Computed values

| compound | symmetry | functional | absorption onset (α = 1 μm⁻¹) [eV] |
|---|---|---|---|
| KNb2Cl11 | P-1 | r2SCAN+rVV10 with independent particles and HSE06's gap, where absorption reaches 1 per μm | 3.46 |